Computed values

Zr2NbRu3 (Cmmm) by r2SCAN meta-GGA (remark: metallic, and in good metals electrons carry most of the heat) → bulk over shear modulus 2.81, longitudinal sound speed 5.67 km/s, transverse sound speed 2.79 km/s, mean sound speed 3.13 km/s, Debye temperature 364 K, minimum lattice thermal conductivity 0.96 W/(m K)
Ba2CrTaO6 (Fm-3m) by r2SCAN+U → bulk over shear modulus 1.54, longitudinal sound speed 6.50 km/s, transverse sound speed 3.84 km/s, mean sound speed 4.25 km/s, Debye temperature 537 K, minimum lattice thermal conductivity 1.4 W/(m K)
Zr3IrC (Cmcm) by r2SCAN meta-GGA (remark: metallic, and in good metals electrons carry most of the heat) → bulk over shear modulus 2.37, longitudinal sound speed 5.37 km/s, transverse sound speed 2.79 km/s, mean sound speed 3.12 km/s, Debye temperature 359 K, minimum lattice thermal conductivity 0.91 W/(m K)
C8H12CdN6O4S2 (P21/c) by r2SCAN+rVV10 → bulk over shear modulus 2.68, longitudinal sound speed 4.30 km/s, transverse sound speed 2.15 km/s, mean sound speed 2.41 km/s, Debye temperature 317 K, minimum lattice thermal conductivity 0.94 W/(m K)
La5Ir2O12 (C2/m) by r2SCAN meta-GGA → bulk over shear modulus 2.58, longitudinal sound speed 5.44 km/s, transverse sound speed 2.75 km/s, mean sound speed 3.08 km/s, Debye temperature 369 K, minimum lattice thermal conductivity 0.98 W/(m K)
CaAu6Zn4 (P-6m2) by r2SCAN meta-GGA (remark: metallic, and in good metals electrons carry most of the heat) → bulk over shear modulus 7.88, longitudinal sound speed 3.16 km/s, transverse sound speed 1.04 km/s, mean sound speed 1.19 km/s, Debye temperature 135 K, minimum lattice thermal conductivity 0.43 W/(m K)
Ca2RhB (R3m) by r2SCAN+rVV10 (remark: metallic, and in good metals electrons carry most of the heat) → bulk over shear modulus 3.08, longitudinal sound speed 4.53 km/s, transverse sound speed 2.16 km/s, mean sound speed 2.43 km/s, Debye temperature 257 K, minimum lattice thermal conductivity 0.62 W/(m K)
Y6ON5 (C2/m) by r2SCAN meta-GGA (remark: metallic, and in good metals electrons carry most of the heat) → bulk over shear modulus 1.36, longitudinal sound speed 7.52 km/s, transverse sound speed 4.58 km/s, mean sound speed 5.06 km/s, Debye temperature 618 K, minimum lattice thermal conductivity 1.6 W/(m K)
Ba2LaReO6 (Fm-3m) by r2SCAN meta-GGA → bulk over shear modulus 3.25, longitudinal sound speed 5.19 km/s, transverse sound speed 2.42 km/s, mean sound speed 2.73 km/s, Debye temperature 322 K, minimum lattice thermal conductivity 0.88 W/(m K)
C7H5LaO7S (P-1) by r2SCAN+rVV10 → bulk over shear modulus 2.76, longitudinal sound speed 4.86 km/s, transverse sound speed 2.40 km/s, mean sound speed 2.69 km/s, Debye temperature 362 K, minimum lattice thermal conductivity 1.1 W/(m K)
Ti6FeTe2 (P-62m) by r2SCAN meta-GGA (remark: metallic, and in good metals electrons carry most of the heat) → bulk over shear modulus 1.89, longitudinal sound speed 5.65 km/s, transverse sound speed 3.15 km/s, mean sound speed 3.50 km/s, Debye temperature 403 K, minimum lattice thermal conductivity 0.99 W/(m K)
Fe2Ni8Rh (C2/m) by r2SCAN meta-GGA (remark: metallic, and in good metals electrons carry most of the heat) → bulk over shear modulus 2.20, longitudinal sound speed 6.09 km/s, transverse sound speed 3.24 km/s, mean sound speed 3.62 km/s, Debye temperature 483 K, minimum lattice thermal conductivity 1.4 W/(m K)
Ca4OCl6 (P63mc) by r2SCAN meta-GGA → bulk over shear modulus 2.39, longitudinal sound speed 5.12 km/s, transverse sound speed 2.65 km/s, mean sound speed 2.97 km/s, Debye temperature 315 K, minimum lattice thermal conductivity 0.74 W/(m K)
Sr2Pt2Ga (Immm) by r2SCAN meta-GGA (remark: metallic, and in good metals electrons carry most of the heat) → bulk over shear modulus 2.15, longitudinal sound speed 3.56 km/s, transverse sound speed 1.90 km/s, mean sound speed 2.13 km/s, Debye temperature 220 K, minimum lattice thermal conductivity 0.50 W/(m K)
LuOsB4 (Pbam) by r2SCAN meta-GGA (remark: metallic, and in good metals electrons carry most of the heat) → bulk over shear modulus 1.32, longitudinal sound speed 6.65 km/s, transverse sound speed 4.08 km/s, mean sound speed 4.51 km/s, Debye temperature 625 K, minimum lattice thermal conductivity 1.8 W/(m K)
ScCoIrIn (F-43m) by r2SCAN meta-GGA (remark: metallic, and in good metals electrons carry most of the heat) → bulk over shear modulus 2.16, longitudinal sound speed 4.70 km/s, transverse sound speed 2.52 km/s, mean sound speed 2.81 km/s, Debye temperature 332 K, minimum lattice thermal conductivity 0.85 W/(m K)
ordered HfGa0.5Al0.5 (Amm2) by r2SCAN meta-GGA (remark: metallic, and in good metals electrons carry most of the heat) → bulk over shear modulus 1.70, longitudinal sound speed 4.73 km/s, transverse sound speed 2.72 km/s, mean sound speed 3.02 km/s, Debye temperature 340 K, minimum lattice thermal conductivity 0.81 W/(m K)
LaCuZn (Pmma) by r2SCAN meta-GGA (remark: metallic, and in good metals electrons carry most of the heat) → bulk over shear modulus 3.69, longitudinal sound speed 3.51 km/s, transverse sound speed 1.57 km/s, mean sound speed 1.77 km/s, Debye temperature 189 K, minimum lattice thermal conductivity 0.48 W/(m K)
La3Ni2Sn3 (Cmcm) by r2SCAN meta-GGA (remark: metallic, and in good metals electrons carry most of the heat) → bulk over shear modulus 2.10, longitudinal sound speed 3.94 km/s, transverse sound speed 2.13 km/s, mean sound speed 2.38 km/s, Debye temperature 241 K, minimum lattice thermal conductivity 0.53 W/(m K)
La2ZnSi3 (Fmmm) by r2SCAN meta-GGA (remark: metallic, and in good metals electrons carry most of the heat) → bulk over shear modulus 1.35, longitudinal sound speed 5.68 km/s, transverse sound speed 3.47 km/s, mean sound speed 3.83 km/s, Debye temperature 408 K, minimum lattice thermal conductivity 0.90 W/(m K)
Ta2MoAu (P4/mmm) by r2SCAN meta-GGA (remark: metallic, and in good metals electrons carry most of the heat) → bulk over shear modulus 3.08, longitudinal sound speed 4.48 km/s, transverse sound speed 2.13 km/s, mean sound speed 2.40 km/s, Debye temperature 277 K, minimum lattice thermal conductivity 0.73 W/(m K)
Pd4Cu3Al2 (P-3m1) by r2SCAN meta-GGA (remark: metallic, and in good metals electrons carry most of the heat) → bulk over shear modulus 2.87, longitudinal sound speed 5.22 km/s, transverse sound speed 2.55 km/s, mean sound speed 2.86 km/s, Debye temperature 359 K, minimum lattice thermal conductivity 1.0 W/(m K)
LaRuRhB2 (F222) by r2SCAN meta-GGA (remark: metallic, and in good metals electrons carry most of the heat) → bulk over shear modulus 2.88, longitudinal sound speed 5.64 km/s, transverse sound speed 2.75 km/s, mean sound speed 3.09 km/s, Debye temperature 372 K, minimum lattice thermal conductivity 1.0 W/(m K)
HfZr2C2 (C2/c) by r2SCAN meta-GGA (remark: metallic, and in good metals electrons carry most of the heat) → bulk over shear modulus 1.46, longitudinal sound speed 6.28 km/s, transverse sound speed 3.75 km/s, mean sound speed 4.15 km/s, Debye temperature 496 K, minimum lattice thermal conductivity 1.2 W/(m K)